WMoVS6 in Cm was studied in r2SCAN+D3(BJ), where its average layer spacing d_avg equals 5.989 Å.
Within r2SCAN+D3(BJ), S₂TaTe₂W in Cm is found to have an average layer spacing d_avg of 6.449 Å.
Within r2SCAN+D3(BJ), Mo₂ReS₃Se₃ in Cm is found to have an average layer spacing d_avg of 6.276 Å.
HfSSe in Cm was studied in PBE+D3(BJ), where its average layer spacing d_avg equals 5.962 Å.
Within PBE+D3(BJ), S₇SeSn₄ in Pm is found to have an average layer spacing d_avg of 5.838 Å.
HfTaTe₄ in P2/m was studied in rev-vdW-DF2, where its average layer spacing d_avg equals 6.744 Å.
Mn₂P₂S₃Te₃ in Cm was studied in rev-vdW-DF2, where its average layer spacing d_avg equals 6.684 Å.
Within rev-vdW-DF2, S₂Sn₃ in P2₁/m is found to have an average layer spacing d_avg of 6.332 Å.
Ga₄SSe₃ in Cm was studied in r2SCAN+D3(BJ), where its average layer spacing d_avg equals 7.975 Å.
MoTe₄W in Cm was studied in PBE+D3(BJ), where its average layer spacing d_avg equals 6.841 Å.
Within PBE+D3(BJ), SnTe₄Zr in P2/m is found to have an average layer spacing d_avg of 6.343 Å.
GaIn₂Se₃ in Cm was studied in PBE+D3(BJ), where its average layer spacing d_avg equals 8.201 Å.